tetragonal (P42/nmc) ZrO2 with La on 12.5% of the cation sites and compensating vacancies on 3.12% of the O sites (clamped to the polar phase's (111) plane at 0% biaxial strain, in its own lowest orientation, one quasi-random Zr28La4O62 cell) was studied in DFT-PBEsol (remark: the same calculation in r2SCAN+rVV10 missed its lab check; the tetragonal cell is distorted, and is tetragonal only on average), where its εr^S (static, mean) equals 47.5, its clamped out-of-plane static dielectric constant, with the fourfold axis tilted about 55° from the normal equals 37.3, its smallest principal component of the clamped static dielectric tensor equals 27.6, its intermediate principal clamped static permittivity ε^S equals 41.1 and its highest principal component of the static clamped-strain permittivity equals 73.7.
Within r2SCAN+rVV10, Sc-doped polar orthorhombic Hf0.5Zr0.5O2 (Pca2₁) with Sc on 12.5% of cation sites and charge-compensating vacancies on 3.12% of O sites (film orientation (111), -2% biaxial strain, Hf14Zr14Sc4O62 simulation cell, one quasi-random structure) (remark: not checked against measurements; the polar phase is strongly distorted) is found to have an εr^S (static, mean) of 31.0, an εzz^S (static, z along the film normal) of 32.1, a tr(ε∞)/3 of 4.82, a static dielectric constant along the long a axis at fixed strain of 21.2, an ε22^S (static) of 25.9 and a static dielectric constant along the polar c axis at fixed strain of 45.8.
Within DFT (LDA), a rutile TiO2 supercell (8 formula units) with 1 In substituting for Ti and 1 Cl for O (Cm symmetry, lowest in energy of the configurations tested, zero-stress cell, axes as in ideal rutile (a ≤ b), single domain at constant strain and 0 K) (remark: the same calculation in r2SCAN+rVV10 missed its lab check; a very soft mode makes the permittivity uncertain along one axis; the cell is polar, so this may be a frozen ferroelectric's response; undoped rutile TiO2 comes out much too soft) is found to have a mean static relative permittivity of 92.9, a static dielectric tensor component εaa of 124, a static εr along b of 103 and a static εr along c of 50.9.
Within r2SCAN+rVV10, tetragonal ZrO2 (P42/nmc) (on a (111) polar-phase template at -2% epitaxial strain, each phase in its own minimum-energy orientation) (remark: this method missed its lab check) is found to have an εr^S (static, mean) of 47.5, a clamped out-of-plane static dielectric constant, with the fourfold axis tilted about 55° from the normal of 66.5, a smallest principal component of the clamped static dielectric tensor of 17.9, an intermediate principal clamped static permittivity ε^S of 39.2 and a highest principal component of the static clamped-strain permittivity of 85.3.
Within DFT (LDA), t-HfO2:Ba (P42/nmc) with 6.25% Ba on the cation sublattice and 3.12% charge-compensating V_O on the O sublattice (on a (001) polar-phase template at 0% epitaxial strain, in its own energetically favored orientation, one Hf30Ba2O62 quasirandom configuration) (remark: the same calculation in r2SCAN+rVV10 missed its lab check; the tetragonal cell is distorted, and is tetragonal only on average) is found to have an εr^S (static, mean) of 25.8, a static permittivity normal to the film at fixed strain, with its fourfold axis in the film's plane of 28.8, a smallest principal component of the clamped static dielectric tensor of 22.5, an intermediate principal clamped static permittivity ε^S of 26.1 and a highest principal component of the static clamped-strain permittivity of 28.8.
Within DFT (r2SCAN), monoclinic HfO2, space group P21/c, with Y on 6.25% and Ta on 6.25% of cation sites (on a (001) polar-phase template at -2% epitaxial strain, in its own energetically favored orientation, one Hf28Y2Ta2O64 quasirandom configuration) (remark: not checked against measurements) is found to have an εr^S (static, mean) of 17.4, a zero-frequency out-of-plane permittivity, strain-clamped, with the long axis along the film normal and an in-plane twofold axis of 14.9, a tr(ε∞)/3 of 4.61, a smallest principal component of the clamped static dielectric tensor of 14.4, an intermediate principal clamped static permittivity ε^S of 18.5 and a highest principal component of the static clamped-strain permittivity of 19.2.
Within r2SCAN+rVV10, the noncentrosymmetric orthorhombic Pca2₁ polymorph of Hf0.5Zr0.5O2 (film orientation (101), -1% biaxial strain, Hf16Zr16O64 simulation cell, one quasi-random structure) (remark: not checked against measurements) is found to have an εr^S (static, mean) of 22.2, an εzz^S (static, z along the film normal) of 22.2, a tr(ε∞)/3 of 4.90, a static dielectric constant along the long a axis at fixed strain of 19.7, an ε22^S (static) of 23.4 and a static dielectric constant along the polar c axis at fixed strain of 23.4.
Within DFT (LDA), Ti-site-substituted BaTiO3 in the perovskite structure (2 Hf per 8 f.u.) (one quasi-random cell, stress-free, space group Cm, pseudocubic axes a ≤ b ≤ c, single domain at 0 K and fixed strain) (remark: the same calculation in r2SCAN+rVV10 missed its lab check; the cell is polar, so this may be a frozen ferroelectric's response) is found to have a mean static relative permittivity of 50.5, a static dielectric tensor component εaa of 60.4, a static εr along b of 60.4 and a static εr along c of 30.8.
Hf0.5Zr0.5O2, tetragonal, S.G. P42/nmc, cation sites 6.25% Ge and 6.25% Ti (zero pressure, one Hf14Zr14Ge2Ti2O64 SQS) was studied in hybrid DFT (HSE06) (remark: the same calculation in r2SCAN+rVV10 missed its lab check; the tetragonal cell is distorted, and is tetragonal only on average; the cell is held, and may deform if free; functionals disagree widely), where its εr^S (static, mean) equals 22.6, its smallest principal component of the clamped static dielectric tensor equals 16.8, its intermediate principal clamped static permittivity ε^S equals 24.6 and its highest principal component of the static clamped-strain permittivity equals 26.5.
Sr4Ti3O10:Ca (Ruddlesden-Popper structure, 4 Ca in place of Sr per 2 f.u.) (lowest arrangement found, stress-free, space group Aea2, the ideal Ruddlesden-Popper cell's axes a ≤ b, single domain at 0 K and fixed strain) was studied in DFT-PBEsol (remark: the same calculation in r2SCAN+rVV10 missed its lab check; the Ruddlesden-Popper cell can't hold tilts that may lower it; the cell is polar, so this may be a frozen ferroelectric's response), where its mean static relative permittivity equals 98.1, its static dielectric tensor component εaa equals 128, its static εr along b equals 128 and its static εr along c equals 38.7.
SrHfO3 (perovskite) (film with -2% biaxial strain in the (111) plane, P21/c symmetry, pseudocubic frame with a ≤ b ≤ c, single-domain state at constant strain and 0 K) was studied in DFT-PBEsol (remark: not checked against measurements), where its mean static relative permittivity equals 26.3, its total (electronic + ionic) out-of-plane dielectric constant equals 29.8, its static dielectric tensor component εaa equals 26.7, its static εr along b equals 26.0 and its static εr along c equals 26.0.
Sr-doped polar orthorhombic Hf0.5Zr0.5O2 (Pca2₁) with Sr on 3.12% of cation sites and charge-compensating vacancies on 1.56% of O sites (film orientation (111), -2% biaxial strain, Zr16Hf15SrO63 simulation cell, one quasi-random structure) was studied in r2SCAN+rVV10 (remark: not checked against measurements), where its εr^S (static, mean) equals 22.2, its εzz^S (static, z along the film normal) equals 23.7, its tr(ε∞)/3 equals 4.86, its static dielectric constant along the long a axis at fixed strain equals 19.2, its ε22^S (static) equals 22.8 and its static dielectric constant along the polar c axis at fixed strain equals 24.5.
polar orthorhombic (Pca21) Hf0.5Zr0.5O2 with Si on 6.25% of the cation sites and uncompensated vacancies on 1.56% of the O sites (stress-free, one quasi-random Hf15Zr15Si2O63 cell) was studied in hybrid DFT (HSE06) (remark: not checked against measurements; the polar phase is strongly distorted), where its εr^S (static, mean) equals 26.0, its tr(ε∞)/3 equals 4.53, its static dielectric constant along the long a axis at fixed strain equals 19.0, its ε22^S (static) equals 27.4 and its static dielectric constant along the polar c axis at fixed strain equals 31.4.
Within r2SCAN+rVV10 with PBEsol's Born charges and ε∞, rock-salt MgO with 4 Be for Mg in 16 formula units (one quasi-random cell, (001) film at -1% biaxial strain, space group P1, pseudocubic axes a ≤ b, single domain at 0 K and fixed strain) (remark: this method missed its lab check; r2SCAN+rVV10 misses the rise in permittivity seen in real (Be,Mg)O films) is found to have a mean static relative permittivity of 9.61, a total (electronic + ionic) out-of-plane dielectric constant of 10.8, a static dielectric tensor component εaa of 8.77, a static εr along b of 9.26 and a static εr along c of 10.8.
Pca2₁ HfO2 with 12.5% Ti on the cation sites (film orientation (111), 0% biaxial strain, Hf28Ti4O64 simulation cell, one quasi-random structure) was studied in DFT-PBEsol (remark: not checked against measurements), where its εr^S (static, mean) equals 26.8, its εzz^S (static, z along the film normal) equals 26.4, its tr(ε∞)/3 equals 5.45, its static dielectric constant along the long a axis at fixed strain equals 23.5, its ε22^S (static) equals 29.6 and its static dielectric constant along the polar c axis at fixed strain equals 27.3.
Within DFT-PBEsol, Be-doped polar orthorhombic ZrO2 (Pca2₁) with Be on 9.38% of cation sites and charge-compensating vacancies on 4.69% of O sites (zero pressure, one Zr29Be3O61 SQS) (remark: a more distorted form of the stress-free polar phase is lower) is found to have an εr^S (static, mean) of 23.8, a static dielectric constant along the long a axis at fixed strain of 22.0, an ε22^S (static) of 23.6 and a static dielectric constant along the polar c axis at fixed strain of 26.0.